Crystal, Symmetry, Case, Functional, Remark, Conduction band minimum below the vacuum level [eV]
Na₂Li₂CaBi₂(112̄0) slab, "R3̄m, #166", 7.4 Å film, PBEsol, -, 3.35
Li3SbO4, P2/c, "(010) surface, 12.2 Å film", LDA, -, 4.67
scheelite-type CaMoO4, I41/a, "(001) surface, 11.3 Å film", r2SCAN, -, 4.01
GeAs₂, "Pbam, #55", "nanosheet, 2 layers", PBEsol+D3(BJ), -, 4.17
Cu₂ZnSiS₃Te(010) slab, "Cm, #8", 3.8 Å film, r2SCAN, -, 3.66
Pb₄GeSe₅(110) slab, "I4, #79", 13.4 Å film, SOGGA, -, 3.47
TlFeBr3, Pnma, "(010) surface, 3.8 Å film", r2SCAN, -, 4.17
In₂AlP₃(110) slab, "Cmc2₁, #36", 11.9 Å film, PBEsol, -, 3.83
Mg₂CdHgTe₄(112̄0) slab, "P3m1, #156", 9.2 Å film, r2SCAN, -, 3.70
Al₂BP₂As(100) slab, "I4̄m2, #119", 9.1 Å film, r²SCAN+D4+SOC, -, 5.04
MgBe₂N₂(101̄1) slab, "P3̄m1, #164", 13.6 Å film, HISS, -, 0.85
YInSe₃(100) slab, "P2₁/m, #11", 13.9 Å film, HSE12, -, 3.48
ordered Sn₀.₅Ge₀.₅(101̄0) slab, "P6₃mc, #186", "7.5 Å film, hydrogen-capped", r2SCAN, -, 3.69
Sn₃S₂Se₄, -, "neutral tin vacancy (next to 1 S and 5 Se) in a sheet, 27-atom cell", LDA, -, 5.15
ScTeI, "P3m1, #156", "nanosheet, 1 layer", r²SCAN+D3(BJ), doubtful, 3.60
In₅AlAs₆(101̄0) slab, "P31m, #157", 19.1 Å film, PBEsol, -, 4.31
Ca2MgSe3, Immm, "(100) surface, 6.1 Å film", HISS, -, 3.30
FrLuS2, -, "(11-20) film, about 8 Å thick (on the ordered crystal's own axes)", r2SCAN, -, 1.56
HfS₂(001) slab, "Fd3̄m, #227", 10.2 Å film, LDA, -, 5.38
alpha-Sn(311) slab, "Fd3̄m, #227", "7.9 Å film, hydrogen-capped", r²SCAN+rVV10, -, 3.80
Bi₂Sb₂S₃Te₃, -, nanosheet, HSE12, -, 4.80
Mo₄Te₅Se₂S, -, nanosheet, sX-LDA, doubtful, 3.96
Ca₄PbTe₅(001) slab, "I4/mmm, #139", 15.8 Å film, LDA, -, 3.58
Cs₂TeCl₄Br₂(100) slab, "I4/mmm, #139", 11.3 Å film, PBEsol+D3(BJ), -, 3.80